Crystal & Space group & Method & Volume [Å³/atom] \\
\hline
orthorhombic La$_{3}$Cu$_{4}$Si$_{4}$ & Immm & r²SCAN & 19.4 \\